First-principles data

We ran DFT (r2SCAN) on a (0 1 0)-oriented surface of MnPt₅ (Cmmm) (d_slab = 11.7 Å) and found that its N(E) within ~0.2 eV of E_F is 0.890 states/eV per atom, its spin polarization near the Fermi level is 6.32 % and its largest local magnetic moment (spin contribution) is 4.011 μB.